Simulation summary

At the HSE06 on r²SCAN geometries level, an O atom (bonded to 1 In, 1 Ga and 1 Zn; to 1 In, 1 Ga and 2 Zn without the defect; 2.70 Å from the defect) at an O vacancy (charge +2; the missing O was bonded to 3 In and 1 Ga; nearest metals Ga at 2.1 Å, In at 2.4 Å, In at 2.4 Å, In at 2.6 Å and In at 3.1 Å) in amorphous InGaZnO4 of low density (5.53 g/cm³) (remark: such values missed their lab check; a learned potential made the glass) shows a quadrupole coupling C_Q of ¹⁷O of 3.11 MHz.